formula  case  theory  remark  ¹⁷O quadrupole coupling constant (C_Q) [MHz]
amorphous-phase InGaZnO4  O atom (bonded to 3 In and 1 Ga; 3.69 Å from the defect) at interstitial H (charge +1; as a hydroxyl; nearest metals Zn at 2.4 Å, Zn at 2.5 Å, Zn at 2.6 Å, In at 2.7 Å and Zn at 2.9 Å)  LAK on r2SCAN geometries  such values missed their lab check; a learned potential made the glass; includes a lasting rearrangement of the glass  -2.88